{"formula": "trigonal strontium arsenide", "sg": "P-3m1, #164", "case": "T = 300 K", "xc": "r²SCAN+rVV10", "lattice thermal conductivity (a) [W/(m K)]": 1.4, "lattice thermal conductivity (b) [W/(m K)]": 1.4, "lattice thermal conductivity (c) [W/(m K)]": 1.5}
{"formula": "Be2SnSiP4", "sg": "I-4", "case": "at 300 K", "xc": "r2SCAN", "lattice thermal conductivity (a) [W/(m K)]": 46, "lattice thermal conductivity (b) [W/(m K)]": 46, "lattice thermal conductivity (c) [W/(m K)]": 37}
{"formula": "Sc2S3", "sg": "Pnma", "case": "at 600 K", "xc": "r2SCAN", "lattice thermal conductivity (a) [W/(m K)]": 1.7, "lattice thermal conductivity (b) [W/(m K)]": 1.2, "lattice thermal conductivity (c) [W/(m K)]": 1.3}
{"formula": "orthorhombic SrSi6N8", "sg": "Imm2, #44", "case": "T = 600 K", "xc": "r2SCAN", "lattice thermal conductivity [W/(m K)]": 7.3, "isotopically pure lattice thermal conductivity [W/(m K)]": 7.4, "lattice thermal conductivity in 100 nm grains [W/(m K)]": 5.9, "lattice thermal diffusivity [mm²/s]": 2.5, "isochoric heat capacity [MJ/(m³ K)]": 2.96, "heat capacity weighted anharmonic linewidth percent of frequency": 1.8}
{"formula": "orthorhombic Ga2YLaO6", "sg": "Pmc21, #26", "case": "T = 300 K", "xc": "r2SCAN", "lattice thermal conductivity (a) [W/(m K)]": 4.8, "lattice thermal conductivity (b) [W/(m K)]": 5.2, "lattice thermal conductivity (c) [W/(m K)]": 4.7}
{"formula": "orthorhombic ZrGeTeSe3", "sg": "Cmc21, #36", "case": "T = 600 K", "xc": "r²SCAN+rVV10", "lattice thermal conductivity [W/(m K)]": 2.3, "isotopically pure lattice thermal conductivity [W/(m K)]": 2.4, "lattice thermal conductivity in 100 nm grains [W/(m K)]": 1.7, "lattice thermal diffusivity [mm²/s]": 1.5, "isochoric heat capacity [MJ/(m³ K)]": 1.58, "heat capacity weighted anharmonic linewidth percent of frequency": 2.5}
{"formula": "Pr2Sn2O7", "sg": "Fd-3m", "case": "at 600 K", "xc": "r2SCAN", "lattice thermal conductivity [W/(m K)]": 3.1, "isotopically pure lattice thermal conductivity [W/(m K)]": 3.1, "lattice thermal conductivity in 100 nm grains [W/(m K)]": 2.2, "lattice thermal diffusivity [mm²/s]": 1.1, "isochoric heat capacity [MJ/(m³ K)]": 2.81, "heat capacity weighted anharmonic linewidth percent of frequency": 5.5}
{"formula": "monoclinic HgPb2O2I2", "sg": "C2/m, #12", "case": "T = 300 K", "xc": "r²SCAN+rVV10", "lattice thermal conductivity (a) [W/(m K)]": 1.9, "lattice thermal conductivity (b) [W/(m K)]": 1.6, "lattice thermal conductivity (c) [W/(m K)]": 1.0}
{"formula": "orthorhombic VCu3Te2Se2", "sg": "Cmm2, #35", "case": "T = 600 K", "xc": "r2SCAN", "lattice thermal conductivity (a) [W/(m K)]": 2.9, "lattice thermal conductivity (b) [W/(m K)]": 2.7, "lattice thermal conductivity (c) [W/(m K)]": 2.6}
{"formula": "rhombohedral CaCrTiP3O12", "sg": "R3c, #161", "case": "T = 300 K", "xc": "r²SCAN+U", "lattice thermal conductivity (a) [W/(m K)]": 1.9, "lattice thermal conductivity (b) [W/(m K)]": 1.9, "lattice thermal conductivity (c) [W/(m K)]": 1.9}
{"formula": "tetragonal Ga2SiS", "sg": "I-42d, #122", "case": "T = 600 K", "xc": "r2SCAN", "lattice thermal conductivity [W/(m K)]": 5.8, "isotopically pure lattice thermal conductivity [W/(m K)]": 5.9, "lattice thermal conductivity in 100 nm grains [W/(m K)]": 3.3, "lattice thermal diffusivity [mm²/s]": 3.1, "isochoric heat capacity [MJ/(m³ K)]": 1.87, "heat capacity weighted anharmonic linewidth percent of frequency": 3.3}
{"formula": "langasite-type NbAl3Ca3Si2O14", "case": "T = 300 K", "xc": "r2SCAN", "lattice thermal conductivity (a) [W/(m K)]": 1.7, "lattice thermal conductivity (b) [W/(m K)]": 1.7, "lattice thermal conductivity (c) [W/(m K)]": 2.0}
{"formula": "triclinic CuMn2P3O12", "sg": "P-1, #2", "case": "T = 300 K", "xc": "r²SCAN+U", "lattice thermal conductivity (a) [W/(m K)]": 1.8, "lattice thermal conductivity (b) [W/(m K)]": 1.8, "lattice thermal conductivity (c) [W/(m K)]": 1.6}
{"formula": "Rb2PtS2", "sg": "Immm", "case": "at 600 K", "xc": "r²SCAN+rVV10", "lattice thermal conductivity (a) [W/(m K)]": 3.6, "lattice thermal conductivity (b) [W/(m K)]": 0.98, "lattice thermal conductivity (c) [W/(m K)]": 1.0}
{"formula": "triclinic Ga2ZnTeSe3", "sg": "P1, #1", "case": "T = 600 K", "xc": "r²SCAN+rVV10", "lattice thermal conductivity [W/(m K)]": 3.5, "isotopically pure lattice thermal conductivity [W/(m K)]": 3.6, "lattice thermal conductivity in 100 nm grains [W/(m K)]": 2.3, "lattice thermal diffusivity [mm²/s]": 2.2, "isochoric heat capacity [MJ/(m³ K)]": 1.61, "heat capacity weighted anharmonic linewidth percent of frequency": 2.0}
{"formula": "monoclinic ScYLa2O6", "sg": "P21/c, #14", "case": "T = 600 K", "xc": "r2SCAN", "lattice thermal conductivity (a) [W/(m K)]": 1.6, "lattice thermal conductivity (b) [W/(m K)]": 1.5, "lattice thermal conductivity (c) [W/(m K)]": 1.6}